DFT results

[HSE06 hybrid DFT] tetragonal (P42/nmc) Hf0.5Zr0.5O2 with C on 1.56% of the anion sites and compensating vacancies on 1.56% of the O sites, stress-free, one quasi-random Hf16Zr16CO62 cell (remark: not checked against measurements; the tetragonal cell is distorted, and is tetragonal only on average; the cell is held, and may deform if free): mean optical dielectric constant = 4.70
[HSE06 hybrid DFT] monoclinic (P21/c) Hf0.75Zr0.25O2 with Ti on 6.25% of the cation sites, stress-free, one quasi-random Hf23Zr7Ti2O64 cell (remark: not checked against measurements): mean optical dielectric constant = 4.41
[DFT-LDA] tetragonal (P42/nmc) HfO2 co-doped with 3.12 at.% La and 3.12 at.% P (cation basis), fully relaxed, single Hf30LaPO64 SQS (remark: not checked against measurements; the tetragonal cell is distorted, and is tetragonal only on average): mean optical dielectric constant = 5.11
[DFT (PBEsol)] tetragonal (P42/nmc) HfO2 co-doped with 3.12 at.% Sr and 6.25 at.% Ta (cation basis), fully relaxed, single Hf29Ta2SrO64 SQS (remark: not checked against measurements; the tetragonal cell is distorted, and is tetragonal only on average): mean optical dielectric constant = 5.22